Calculated properties

We ran r2SCAN on LaPd7As2 [I4/mmm] and found that its absolute value of the nuclear quadrupole coupling constant of arsenic is 27.0 MHz and its highest NQR transition frequency for As is 13.5 MHz.
When SrI2 (strontium diiodide) [No. 62] is calculated with r2SCAN+rVV10, the shear modulus is 9.4 GPa, the Young's modulus of elasticity is 24.1 GPa, the lateral contraction ratio ν is 0.29, the mass density is 4.47 g/cm³, the bulk modulus of elasticity is 18.7 GPa and the universal elastic anisotropy (AU) is 0.44. In experiments on SrI2 (Pbca), the density is 4.55 g/cm³.